Simulation summary

PBEsol (partly with r2SCAN force constants) + T-matrix and Boltzmann transport gives substitutional Al on the C site in 4H-SiC (P63mc) (4H, hexagonal C site, q=+4, 1 unpaired e⁻, Al in a vacancy–interstitial-like position, 1·10²⁰ defects per cm³, free-carrier scattering neglected, orientation average) (remark: the same calculation in r2SCAN missed its lab check on dopants that give free carriers; the defect's scattering is probably a little low; leaves out scattering by the defect's spin or reorientation; rough, as its electronic state depends on the k-points; sensitive to a small gap between the defect's levels) a phonon thermal conductivity at 300 K with defect-induced force-constant changes but no mass difference of 120 W m-1 K-1. HSE06 (partly with r2SCAN force constants) + T-matrix and Boltzmann transport predicts that a Si interstitial in alpha-Ga2O3 (defect charge +4, conc. 1E20 cm-3, w/o free-carrier scattering, directional avg.) (remark: the same calculation in r2SCAN missed its lab check on dopants that give free carriers; the defect's scattering is probably a little low) has a κ_L (300 K, massless defect, IFC perturbation only) of 10.7 W m-1 K-1.